{"compound": "gas-phase dissociation Zr(MeCp)Me(OMe)⁺ → ZrMe(OMe) + MeCp⁺", "method": "ωB97M-V//ωB97X-D3(BJ)", "remark": "not checked against measurements; a ground state's spin is unsure", "dissociation energy at 0 K [eV]": 6.93}
{"compound": "methylated amorphous SiO2 as a model for SiOCH, with 2.8 Si–CH3 nm⁻² and 1.4 OH nm⁻²", "system": "reaction O-[C3H9Si]* + Hf(NMe2)4 → O-Hf(NMe2)3* + [C3H9Si]NMe2 (Hf(NMe2)4 = tetrakis(dimethylamido)hafnium) at a full inhibitor layer of (dimethylamino)trimethylsilane (bound by SiMe3(NMe2) + H* → SiC3H9* + C2H7N; 0.7 per nm²), supercell area of 1.45 nm²", "method": "HSE06-D3(BJ)//r²SCAN+rVV10", "remark": "not checked against measurements; one patch of a glass that a learned potential made; the slab may have a lower form", "reaction energy to the adsorbed products, relative to the separated reactants [eV]": -0.77, "ΔEr for non-interacting reactants going to non-interacting products [eV]": -0.64}
{"compound": "gaseous GaHF⁻", "system": "singlet, anion of: fluorohydridogallium", "method": "ωB97X-D3(BJ)", "internuclear separation R(Ga–H) [Å]": 1.734, "internuclear separation R(Ga–F) [Å]": 1.884, "F–Ga–H angle [degrees]": 95}
{"compound": "monoclinic hafnium(IV) oxide", "space_group": "P21/c, no. 14", "system": "sodium at the hafnium position (NaHf), charge -2, spin 1/2, about C1 symmetry, nucleus: Hf with 7 O at 1.94 to 2.28 Å, 2.1 Å from the atom with the most spin", "method": "DD-PBE0 on HSE06 geometries", "remark": "this charge is never the stable one; the isotropic part lacks core polarization", "isotropic hyperfine coupling constant of ¹⁷⁷Hf [MHz]": -20.2, "b(¹⁷⁷Hf) in A∥ = a + 2b [MHz]": 1.47}
{"compound": "gaseous Mn(CO)3", "system": "name: tricarbonylmanganese", "method": "CCSD(T)//ωB97X-D3(BJ)", "remark": "not checked against measurements; spin-contaminated", "VIE [eV]": 6.89, "vertical electron affinity (VEA) [eV]": 1.11}
{"compound": "clean Mo(110) surface", "system": "reaction Mo(NtBu)2(NMe2)2 → Mo(NtBu)2(NMe2)* + NMe2* (Mo(NtBu)2(NMe2)2 = bis(tert-butylimido)bis(dimethylamido)molybdenum), supercell area 1.54 nm², p_gas = 10 Pa", "method": "transition-state theory on r²SCAN+rVV10", "remark": "this method missed its lab check on sticking probabilities; with estimated vibrations", "log10 of the net rate per site in s⁻¹ at 150 °C, ignoring competing reactions": 4.1, "log10 of the net rate per site in s⁻¹ at 250 °C, ignoring competing reactions": 4.1, "log10 of the net rate per site in s⁻¹ at 350 °C, ignoring competing reactions": 3.9, "log10 of the net rate per site in s⁻¹ at 450 °C, ignoring competing reactions": 3.6}
{"compound": "ceria (ceric oxide)", "space_group": "Fm-3m, no. 225", "system": "nitrogen interstitial (N_i)", "method": "DD-RSH-CAM", "remark": "a lower state may be missing; a further charge may be stable; the carriers may be the host's own; a charge may not be stable; this method missed its lab check", "q_min (lowest stable charge state) [e]": -3}
{"compound": "gaseous hexamethyldisilazane (SiMe3(NHSiMe3))", "system": "C atom (bonded to 3 H and Si; one of 6 alike), gas phase, single molecule", "method": "r²SCAN+rVV10", "bond length d(C-H) [Å]": 1.09, "bond length d(C-Si) [Å]": 1.87}